compound  space group  system  functional  remark  result
alpha-PbO2  Pbcn  -1.6% uniaxial strain along [100]  r²SCAN  -  energy relative to the unstrained cell 0.969 meV/atom; uniaxial stress, positive in tension -1.332 GPa
orthorhombic ScSi2  Cmcm  shear strain of +1.5% between the [010] and [100] directions  PET-MAD-S 1.6 (machine-learned potential)  -  energy relative to the unstrained cell 1.192 meV/atom; shear stress 1.475 GPa
trigonal Tl2Te  P-3m1  +4.5% (0001) biaxial strain  HSE06  doubtful: two programs disagree under PBEsol  energy relative to the unstrained cell 12.32 meV/atom
monoclinic SnPb7S6Se2  C2/m  -0.5% (100) biaxial strain  r²SCAN  -  energy relative to the unstrained cell 0.381 meV/atom; mean in-plane stress, positive in tension -0.415 GPa
Al7As4Sb3  R3  +2.4% uniaxial strain along [0001], other dimensions held  MACE-MPA-0 (machine-learned potential)  -  energy relative to the unstrained cell 5.246 meV/atom; uniaxial stress, positive in tension 2.633 GPa
trigonal ordered Ga0.75Al0.25Te0.25Se0.75  P3m1  +1% (0001) biaxial strain  CHGNet 0.3.0+D3(BJ) (machine-learned potential)  -  energy relative to the unstrained cell 1.458 meV/atom; mean in-plane stress, positive in tension 0.822 GPa
orthorhombic GaAlS2Te  Pmm2  shear strain of +4.5% between the [100] and [001] directions  SevenNet-l3i5+D3(BJ) (machine-learned potential)  -  energy relative to the unstrained cell 2.972 meV/atom; shear stress 0.850 GPa
orthorhombic HgAgSI  Pmma  +0.8% (001) biaxial strain  r²SCAN  -  energy relative to the unstrained cell 0.262 meV/atom; mean in-plane stress, positive in tension 0.191 GPa